In3BP2Sb2 [Cm] was studied in r²SCAN, where its calculated energy band gap equals 0.00 eV.
MoPtPdSi3 [P4mm] (under an applied pressure of 20 GPa) was studied in rev-vdW-DF2, where its calculated energy band gap equals 0.00 eV.
Within PBEsol, Ge2Hg2STe3 [P4/mmm] (keeping the Ge2Sn2STe3 lattice) is found to have a calculated energy band gap of 0.00 eV.
In2NbSbO8 [P2] was studied in GW (G0W0 from PBE), where its calculated energy band gap equals 4.03 eV.
Within HSE06, Ti4W5 [I4/mmm] (ε_[100] = +2.4%, uniaxial) is found to have a calculated energy band gap of 0.00 eV.
Co3AgCu4 [Cm] (applied [100]–[010] shear of +2.25%) was studied in r²SCAN, where its calculated energy band gap equals 0.00 eV.
V2SiAs2S2 [P-6m2] was studied in LDA, where its calculated energy band gap equals 0.00 eV.
Within DD-RSH-CAM, As2SO2 [P1] (P1 ordering, 56% unlike pairs) is found to have a calculated energy band gap of 4.58 eV.